First-principles data

Compound	Space group	System	Theory	Remark	Result
cubic La₂O₃	-	interstitial Al atom, with the pure elements as reservoirs	HSE06 hybrid DFT	a lower state may be missing; not checked against measurements	formation energy with the Fermi level at midgap -2.51 eV; equilibrium charge state for a mid-gap Fermi level 3 e; charge-state +3 formation energy (EF at the VB maximum) -9.93 eV
amorphous phase of In-Ga-Zn-O with 1:4:1 cation stoichiometry	-	Ga atom (bonded to 4 O; 2.97 Å from the defect) at interstitial H (charge -1; as a hydroxyl; nearest metals Ga at 2.5 Å, Zn at 2.7 Å, In at 2.7 Å, Ga at 3.0 Å and In at 3.0 Å)	HSE06 on r2SCAN geometries	such values missed their lab check; a learned potential made the glass; it may ionize in a larger cell; metals trap two of the electrons, and in HSE06 such forms are almost never as stable as charge +1; includes a lasting rearrangement of the glass	⁷¹Ga C_Q 14.5 MHz
single Cr adatom at an A step (with a square microfacet) of Rh(111)	-	-	transition-state theory on RPBE with PBEsol's prefactor	the same calculation in r2SCAN+rVV10 missed its lab check on barriers	Γ_edge per path for hops along the step foot at 25 °C 220000 s⁻¹; Γ_edge per path for hops along the step foot at 100 °C 6.8e+06 s⁻¹; Γ_edge per path for hops along the step foot at 250 °C 3.4e+08 s⁻¹; Γ_edge per path for hops along the step foot at 400 °C 2.9e+09 s⁻¹
bare WC(0001), ending in W	-	ordered monolayer of the amine C4H11N (R-NH2 → RNH2*, R = butyl), 3.9 molecules per nm², 2 per cell	optB88-vdW on rev-vdW-DF2 geometries	not checked against measurements	energy of reaction per attached molecule starting from the unfunctionalised substrate and the gas (negative if downhill) -1.56 eV
amorphous Ga-Zn-O with Ga:Zn = 1:1	-	Zn atom (bonded to 4 O at 1.91 to 2.04 Å), defect-free, quenched sample 6	HSE06 on r2SCAN geometries	such values missed their lab check; a learned potential made the glass	QCC C_Q for Zn-67 -17.4 MHz
amorphous phase of In-Ga-Zn-O with 1:2:1 cation stoichiometry	-	O atom (bonded to 2 In and 2 Zn; 3.41 Å from the defect) at an O vacancy (charge 0; the missing O was bonded to 2 Ga and 1 Zn; nearest metals Zn at 1.6 Å, Ga at 1.7 Å, Ga at 2.3 Å, Ga at 2.8 Å and Zn at 3.7 Å)	r2SCAN meta-GGA	such values missed their lab check; a learned potential made the glass	¹⁷O quadrupolar coupling constant C_Q 2.89 MHz; ηQ 0.28
glassy HfOF₂	-	ligand transfer F* + BCl3 → Cl* + BFCl2, which hands Cl to a top Hf atom (originally bonded to 6 F), 1.39 nm² cell	ωB97M-V//r2SCAN+rVV10	not checked against measurements; one site of one small amorphous model	reactant adsorption energy before reaction (negative means binding) -0.72 eV; reaction energy from the separated reactants to the separated products -0.36 eV; ΔE from separated reactants to adsorbed products, prior to desorption -0.72 eV; energy change on desorption of the gaseous product 0.35 eV
pristine Zn-O bond near the interface of non-crystalline Al₂O₃ on ZnO(112̄0)	-	0.1 Å into the ZnO from interface 1, total charge 0, reaction: Zn-O + H2 → Zn-H + H-O	HSE06 + transition-state theory with a kT/h prefactor	one path at one site in one model; the reactants have a lower arrangement; not checked against measurements	log10 of the forward rate constant (s⁻¹) from the ZPE-corrected barrier at 125 °C 10.6; log10 of the forward rate constant (s⁻¹) from the ZPE-corrected barrier at 400 °C 11.7
bare (111)-oriented nickel surface	-	ordered monolayer of the amine C8H19N (R-NH2 → RNH2*, R = octyl), 3.85 molecules per nm², 1 per cell	BEEF-vdW on rev-vdW-DF2 geometries	not checked against measurements; uncertain by about 0.2 μB	ΔM_spin of the FM slab upon adsorption -0.2 μB per molecule
bare Si₀.₅Ge₀.₅(100) slab with surface dimers buckled in a p(2 × 2) pattern	-	C atom (bonded to H and 2 C, and to Si of the surface) of intact adsorbed RuCp2, coverage 0.82 per nm²	HSE06 ΔSCF on r2SCAN+rVV10 geometries	its lab check passed, but had no case like this; one random arrangement of the alloy; partly dissociated, with a bond stretched by over 18%	C 1s binding energy (referenced to the vacuum level of the adsorbate-free surface, calibrated to one measured line) 289.28 eV
NbSi2	P6222	Mn migration by the vacancy mechanism, on Nb's site, paired with a vacancy of Nb	RPBE on r2SCAN geometries	not checked against measurements; an upper bound; a lower path may be missing; activation energies built on it missed their lab check	migration barrier in all three dimensions 4.61 eV; energy of the highest solute–vacancy exchange transition state above the lowest-energy solute–vacancy pair 4.10 eV
F on O's site in amorphous In-Ga-Zn oxide (In:Ga:Zn = 2:1:3)	-	mean over sites	r2SCAN meta-GGA	a learned potential made the glass; not checked against measurements; some of the neutral vacancies are shallow in r2SCAN, and may ionise in a larger cell	Fermi level, counted upwards from the conduction band minimum, at which the ion takes two electrons and parts into a neutral O vacancy and a distant ion (charge +1) 0.87 eV